Calculated properties

Q: What does DFT (LDA) give for Ba1 Se3 [Cmcm, no. 63]?
A: The polycrystalline shear modulus in the Voigt-Reuss-Hill approximation is 8.96 GPa, the aggregate Young's modulus Y (VRH) is 24.00 GPa, the Poisson's ratio (Voigt–Reuss–Hill average) is 0.339, the longitudinal sound velocity v_l (polycrystalline) is 2.693 km/s, the polycrystalline transverse sound velocity is 1.331 km/s and the Debye temperature Θ_D from the average sound velocity is 142.1 K.